C4H8N2O2Se in P-1, triclinic, under 4.5 GPa; HSE06+D3; calculated minimum direct energy gap: 3.215 eV; harmonic mean of the directional hole effective masses: 2.441 m_0
KO (potassium peroxide) in Cmce, orthorhombic, under uniaxial strain of +1.5% in the [100] direction; B1WC; calculated electronic band gap: 3.81 eV
AmOCl (americium oxychloride) in P4/nmm, tetragonal, under uniaxial strain of +1.5% in the [110] direction; DFT (PBEsol); magnetic moment: 2.00 Bohr magnetons per atom
Ru2NiGeSi2 in P4/mmm, tetragonal; HSE06 hybrid DFT; compression modulus: 243 GPa
MoRu in R-3m, rhombohedral; HSE12s; density of states N(E) averaged over approximately EF ± 0.2 eV: 0.701 states/eV per atom; average electron speed at the Fermi level: 7.523 10⁵ m/s
Ir3Ge in Pm-3m, cubic, in the unit cell of Ni3Ge; MS2; density of states N(E) averaged over approximately EF ± 0.2 eV: 0.724 states/eV per atom; average electron speed at the Fermi level: 3.645 10⁵ m/s
Fe3Rh in Fm-3m, cubic; PBEsol+SOC; magnetic moment: 2.27 Bohr magnetons per atom [experimental value: Fe0.75Rh0.25 (alloy): saturation moment per atom = 2.39 μB (0 K)]
LaLuNi4Ga2 in P-6m2, hexagonal; PET-OMat-S (machine-learned potential); second-order elastic constant C44: 25.72 GPa; polycrystalline Poisson's ratio ν (Hill average): 0.321; longitudinal wave velocity of the polycrystalline aggregate: 4.074 km s⁻¹; polycrystalline transverse sound velocity: 2.094 km s⁻¹; Debye temperature (elastic): 271.6 K
Cd2STe in R3m; r2SCAN meta-GGA; D_calc: 5.302 g/cc; average nearest-neighbor distance ⟨dNN⟩: 2.646 Å; unit-cell edge length a: 4.396 Å; length of lattice vector c: 43.17 Å; ⟨dNN⟩ (Cd site, 4-fold coordination): 2.700 Å
ZrHf2Al4 in I4/mmm, on the lattice of ZrTa2Al4; r2SCAN meta-GGA; average nearest-neighbor distance ⟨dNN⟩: 2.665 Å; ⟨dNN⟩ (Hf site, 10-fold coordination): 2.769 Å
Fe7Ge in Fm-3m, cubic; SevenNet-l3i5 (machine-learned potential); compression modulus: 161 GPa
CoTi2VO6 in R3, rhombohedral; PBE+U; unit-cell edge length a: 5.123 Å; length of lattice vector c: 14.21 Å